Computed values

TiHf2N3 (No. 164) by DFT-PBEsol -> volume per atom 11 Å³/atom
Zn4TeSe3 (No. 215) by PET-OMAD-S (machine-learned potential) -> bulk modulus B 58 GPa
Si2As2O (No. 36) by PBE0@PBE -> computed bandgap energy 2.3 eV
ZnSr2As2 (No. 139) by DFT-r2SCAN -> ΔH_f -1.0 eV per atom